Simulation summary

With LDA, we obtain for Fe substituting for Cu (6-fold site) in Co3Cu3S8 (space group R-3m) (1 in 6) (remark: doubtful: it includes the strain energy of another functional's geometry) an energy of substitution of -1.45 eV.